crystal & system & method & remark & result \\
\hline
amorphous SiO2 surface bearing 4.1 OH groups per nm² & WF6 adsorbed on a full inhibitor layer of acetic acid (bound by AcOH + OH* → C2H3O2* + H2O; 3.4 per nm²), less one molecule per cell,, at a gas pressure of 10 Pa, in a 1.45 nm² simulation cell & transition-state theory on optB88-vdW//r2SCAN+rVV10 & not checked against measurements; one patch of a glass that a learned potential made; the slab has a lower form; with estimated vibrations & log10 of the equilibrium fractional coverage by the intact molecule, ignoring reactions (400 °C) -8.6 \\
amorphous InGaZnO4 of low density (5.24 g/cm³) & In atom (bonded to 6 O; 3.86 Å from the defect) at an O vacancy holding one H (charge -1; as H on metal; the missing O was bonded to 2 In and 1 Ga; nearest metals Ga at 1.8 Å, In at 2.2 Å, In at 2.5 Å, Ga at 3.2 Å and In at 3.5 Å) & LAK on r2SCAN geometries & such values missed their lab check, which had only other elements; a learned potential made the glass; metals trap two of the electrons, and in HSE06 such forms are almost never as stable as charge +1; includes a lasting rearrangement of the glass & quadrupole coupling C_Q of ¹¹⁵In -139 MHz \\